Calculations on monoclinic cobalt metaphosphate (C2/c) (evaluated at temperature T = 300 K) with r²SCAN+U yield a 100 × F_cubic/F_harmonic at classical thermal displacements of 13, a percent of heat-carrying phonon scattering due to four-phonon processes of 15 and a Wigner coherence term as a percentage of total κL of 7.
Calculations on rhombohedral P2S6Sn (R3) (evaluated at temperature T = 600 K) with r²SCAN+rVV10 yield a 100 × F_cubic/F_harmonic at classical thermal displacements of 22, a percent of heat-carrying phonon scattering due to four-phonon processes of 13 and a Wigner coherence term as a percentage of total κL of 5.
With r²SCAN, we obtain for tetragonal TlEuMo2O8 (thallium europium molybdenum oxide) (P4/nnc) (evaluated at temperature T = 300 K) a 100 × F_cubic/F_harmonic at classical thermal displacements of 15, a percent of heat-carrying phonon scattering due to four-phonon processes of 16 and a Wigner coherence term as a percentage of total κL of 31.
With r²SCAN+U, we obtain for NiMn2Ti3(PO4)6 (R3) (at 600 K) a 100 × F_cubic/F_harmonic at classical thermal displacements of 19, a percent of heat-carrying phonon scattering due to four-phonon processes of 25 and a Wigner coherence term as a percentage of total κL of 60.
With r²SCAN, we obtain for monoclinic copper niobate (C2) (evaluated at temperature T = 300 K) a 100 × F_cubic/F_harmonic at classical thermal displacements of 16, a percent of heat-carrying phonon scattering due to four-phonon processes of 9 and a Wigner coherence term as a percentage of total κL of 47.
With r²SCAN, we obtain for IrN2 (P21/c) (at 300 K) a 100 × F_cubic/F_harmonic at classical thermal displacements of 9, a percent of heat-carrying phonon scattering due to four-phonon processes of 2 and a Wigner coherence term as a percentage of total κL of 0.00.
Calculations on thortveitite-type indium disilicate (evaluated at temperature T = 300 K) with r²SCAN yield a 100 × F_cubic/F_harmonic at classical thermal displacements of 13, a percent of heat-carrying phonon scattering due to four-phonon processes of 11 and a Wigner coherence term as a percentage of total κL of 3.
With r²SCAN, we obtain for trigonal BiO6SbSn (P-31c) (evaluated at temperature T = 300 K) a 100 × F_cubic/F_harmonic at classical thermal displacements of 14, a percent of heat-carrying phonon scattering due to four-phonon processes of 8 and a Wigner coherence term as a percentage of total κL of 7.
Calculations on monoclinic nickel gallium sulfide (C2) (evaluated at temperature T = 600 K) with r²SCAN yield a 100 × F_cubic/F_harmonic at classical thermal displacements of 27, a percent of heat-carrying phonon scattering due to four-phonon processes of 15 and a Wigner coherence term as a percentage of total κL of 10.
With r²SCAN, we obtain for orthorhombic CaZn2WN4 (calcium zinc tungsten nitride) (Pmn2_1) (evaluated at temperature T = 600 K) a 100 × F_cubic/F_harmonic at classical thermal displacements of 22, a percent of heat-carrying phonon scattering due to four-phonon processes of 12 and a Wigner coherence term as a percentage of total κL of 9.
With r²SCAN+rVV10, we obtain for hexagonal BaIn2P2 (barium indium phosphide) (P6_3/mmc) (evaluated at temperature T = 600 K) a 100 × F_cubic/F_harmonic at classical thermal displacements of 26, a percent of heat-carrying phonon scattering due to four-phonon processes of 15 and a Wigner coherence term as a percentage of total κL of 3.
With r²SCAN+U, we obtain for Ruddlesden-Popper Fe2O6Sr3 (I4/mmm) (evaluated at temperature T = 300 K) a 100 × F_cubic/F_harmonic at classical thermal displacements of 15, a percent of heat-carrying phonon scattering due to four-phonon processes of 10 and a Wigner coherence term as a percentage of total κL of 8.
Calculations on monoclinic Tl4ThTe4 (thallium thorium telluride) (C2/m) (evaluated at temperature T = 300 K) with r²SCAN+rVV10 yield a 100 × F_cubic/F_harmonic at classical thermal displacements of 26, a percent of heat-carrying phonon scattering due to four-phonon processes of 14 and a Wigner coherence term as a percentage of total κL of 19.
With r²SCAN, we obtain for monoclinic B2Ho2Na2O10Te (P2_1/c) (evaluated at temperature T = 300 K) a 100 × F_cubic/F_harmonic at classical thermal displacements of 14, a percent of heat-carrying phonon scattering due to four-phonon processes of 8 and a Wigner coherence term as a percentage of total κL of 10.
With r²SCAN, we obtain for rhombohedral O12TeTl6 (R-3) (evaluated at temperature T = 600 K) a 100 × F_cubic/F_harmonic at classical thermal displacements of 23, a percent of heat-carrying phonon scattering due to four-phonon processes of 19 and a Wigner coherence term as a percentage of total κL of 33.
With r²SCAN, we obtain for monoclinic ScSe2 (scandium selenide) (C2/m) (evaluated at temperature T = 300 K) a 100 × F_cubic/F_harmonic at classical thermal displacements of 20, a percent of heat-carrying phonon scattering due to four-phonon processes of 8 and a Wigner coherence term as a percentage of total κL of 2.
Calculations on AgCrP2Se6 (C2) (at 300 K) with r²SCAN+rVV10 yield a 100 × F_cubic/F_harmonic at classical thermal displacements of 18, a percent of heat-carrying phonon scattering due to four-phonon processes of 24 and a Wigner coherence term as a percentage of total κL of 16.
With r²SCAN+rVV10, we obtain for orthorhombic GeHg2O4 (Fddd) (evaluated at temperature T = 600 K) a 100 × F_cubic/F_harmonic at classical thermal displacements of 25, a percent of heat-carrying phonon scattering due to four-phonon processes of 26 and a Wigner coherence term as a percentage of total κL of 25.
Calculations on β-ZnP2 (P21/c) (at 300 K) with r²SCAN yield a 100 × F_cubic/F_harmonic at classical thermal displacements of 15, a percent of heat-carrying phonon scattering due to four-phonon processes of 6 and a Wigner coherence term as a percentage of total κL of 1.
Calculations on orthorhombic Ca3Al2As4 (calcium aluminum arsenide) (Pnnm) (evaluated at temperature T = 600 K) with r²SCAN yield a 100 × F_cubic/F_harmonic at classical thermal displacements of 26, a percent of heat-carrying phonon scattering due to four-phonon processes of 18 and a Wigner coherence term as a percentage of total κL of 14.
With r²SCAN, we obtain for conichalcite calcium copper arsenate hydroxide (evaluated at temperature T = 600 K) a 100 × F_cubic/F_harmonic at classical thermal displacements of 25, a percent of heat-carrying phonon scattering due to four-phonon processes of 14 and a Wigner coherence term as a percentage of total κL of 38.
Calculations on Ca2MnGaS5 (Cmc21) (at 600 K) with r²SCAN yield a 100 × F_cubic/F_harmonic at classical thermal displacements of 27, a percent of heat-carrying phonon scattering due to four-phonon processes of 13 and a Wigner coherence term as a percentage of total κL of 25.
With r²SCAN, we obtain for tetragonal BaLa2PdO5 (barium lanthanum palladium oxide) (P4/mbm) (evaluated at temperature T = 600 K) a 100 × F_cubic/F_harmonic at classical thermal displacements of 22, a percent of heat-carrying phonon scattering due to four-phonon processes of 21 and a Wigner coherence term as a percentage of total κL of 36.
Calculations on cubic intermetallic Pt3In7 (Im-3m) (evaluated at temperature T = 300 K) with r²SCAN yield a 100 × F_cubic/F_harmonic at classical thermal displacements of 23, a percent of heat-carrying phonon scattering due to four-phonon processes of 6 and a Wigner coherence term as a percentage of total κL of 10.
With r²SCAN+rVV10, we obtain for monoclinic germanium arsenide (evaluated at temperature T = 600 K) a 100 × F_cubic/F_harmonic at classical thermal displacements of 21, a percent of heat-carrying phonon scattering due to four-phonon processes of 13 and a Wigner coherence term as a percentage of total κL of 1.
With r²SCAN, we obtain for cubic Ba6HfO8 (barium hafnium oxide) (Fm-3m) (evaluated at temperature T = 300 K) a 100 × F_cubic/F_harmonic at classical thermal displacements of 18, a percent of heat-carrying phonon scattering due to four-phonon processes of 12 and a Wigner coherence term as a percentage of total κL of 21.
With r²SCAN, we obtain for CuPS3 (P42/mnm) (at 600 K) a 100 × F_cubic/F_harmonic at classical thermal displacements of 26, a percent of heat-carrying phonon scattering due to four-phonon processes of 29 and a Wigner coherence term as a percentage of total κL of 13.
Calculations on tetragonal Ba2CuWO6 (barium copper tungsten oxide) (I4/mmm) (evaluated at temperature T = 300 K) with r²SCAN yield a 100 × F_cubic/F_harmonic at classical thermal displacements of 17, a percent of heat-carrying phonon scattering due to four-phonon processes of 9 and a Wigner coherence term as a percentage of total κL of 6.
With r²SCAN, we obtain for orthorhombic N3PSr2 (Cmce) (evaluated at temperature T = 300 K) a 100 × F_cubic/F_harmonic at classical thermal displacements of 14, a percent of heat-carrying phonon scattering due to four-phonon processes of 5 and a Wigner coherence term as a percentage of total κL of 4.
With r²SCAN, we obtain for zircon-type LuVO4 (I41/amd) (at 300 K) a 100 × F_cubic/F_harmonic at classical thermal displacements of 14, a percent of heat-carrying phonon scattering due to four-phonon processes of 7 and a Wigner coherence term as a percentage of total κL of 5.
Calculations on monoclinic Ca2LaTaO6 (calcium lanthanum tantalum oxide) (Pc) (evaluated at temperature T = 300 K) with r²SCAN yield a 100 × F_cubic/F_harmonic at classical thermal displacements of 15, a percent of heat-carrying phonon scattering due to four-phonon processes of 21 and a Wigner coherence term as a percentage of total κL of 32.
With r²SCAN, we obtain for tetragonal cuprous oxide (I4_1/amd) (evaluated at temperature T = 300 K) a 100 × F_cubic/F_harmonic at classical thermal displacements of 23, a percent of heat-carrying phonon scattering due to four-phonon processes of 26 and a Wigner coherence term as a percentage of total κL of 13.